Calculated properties

Ca₄O₅Sr (No. 12) / the Bethe-Salpeter equation (on r2SCAN's bands) / BSE binding energy of the lowest singlet exciton 0.579 eV / E(first bright exciton) − E(S_1) 0.000 meV / energy spacing from the lowest singlet exciton (S_1) to the first nondark one 0.000 meV / total oscillator strength density of the lowest-lying bright exciton 2.14 per nm³ / f_osc (first bright exciton, optimal polarization) 3.2 per nm³ / ΔE_ST 56.4 meV
LuRbS₂ (No. 166), gap: HSE06 / the Bethe-Salpeter equation (on r2SCAN's bands) / BSE binding energy of the lowest singlet exciton 0.495 eV / E(first bright exciton) − E(S_1) 0.000 meV / total oscillator strength density of the lowest-lying bright exciton 0.70 per nm³ / f_osc (first bright exciton, optimal polarization) 1.0 per nm³ / ΔE_ST 122.0 meV
Ba₂CaO₆ (No. 15), gap: HSE06 / the Bethe-Salpeter equation (on r2SCAN's bands) / BSE binding energy of the lowest singlet exciton 0.864 eV / ΔE_ST 956.5 meV
BrClHf (No. 164) / the Bethe-Salpeter equation (on r2SCAN's bands) / BSE binding energy of the lowest singlet exciton 0.188 eV / E(first bright exciton) − E(S_1) 32 meV / energy spacing from the lowest singlet exciton (S_1) to the first nondark one 32 meV / total oscillator strength density of the lowest-lying bright exciton 1.29 per nm³ / f_osc (first bright exciton, optimal polarization) 1.9 per nm³ / ΔE_ST 128.2 meV
F₂TeTh (No. 59), gap: HSE06 / the Bethe-Salpeter equation (on r2SCAN's bands) / BSE binding energy of the lowest singlet exciton 0.234 eV
BrF₃Th (No. 62), gap: HSE06 / the Bethe-Salpeter equation (on r2SCAN's bands) / BSE binding energy of the lowest singlet exciton 1.025 eV / E(first bright exciton) − E(S_1) 317 meV / total oscillator strength density of the lowest-lying bright exciton 0.39 per nm³ / f_osc (first bright exciton, optimal polarization) 1.2 per nm³ / ΔE_ST 36.2 meV
KLuO₄Sn (No. 62), gap: HSE06 / the Bethe-Salpeter equation (on r2SCAN's bands) / BSE binding energy of the lowest singlet exciton 0.357 eV / E(first bright exciton) − E(S_1) 57 meV / energy spacing from the lowest singlet exciton (S_1) to the first nondark one 0.000 meV
CGaOSc (No. 160) / the Bethe-Salpeter equation (on r2SCAN's bands) / BSE binding energy of the lowest singlet exciton 0.362 eV / E(first bright exciton) − E(S_1) 0.000 meV / energy spacing from the lowest singlet exciton (S_1) to the first nondark one 0.000 meV / total oscillator strength density of the lowest-lying bright exciton 1.83 per nm³ / f_osc (first bright exciton, optimal polarization) 2.8 per nm³ / ΔE_ST 76.6 meV